DFT results

We ran PBEsol on r²SCAN geometries on vacancy-mediated migration of Ca in cubic Cu (copper) [Fm-3m] (substitutional on the Cu site, paired with V_Cu) (remark: the same calculation in r2SCAN missed its lab check on differences between solutes) and found that its activation energy of diffusion with equilibrium vacancies is 1.46 eV and its diffusion activation energy at constant vacancy concentration is 0.21 eV.